First-principles data

| Compound | System | Method | Hirshfeld charge of the cobalt atom [e] | Hirshfeld ρ<sub>s</sub>(Co) |
|---|---|---|---|---|
| gaseous CoCp(NCMe)⁺ | quartet, rearranged, cation of: (acetonitrile)(cyclopentadienyl)cobalt | ωB97X-D3(BJ) | 0.47 | 2.56 |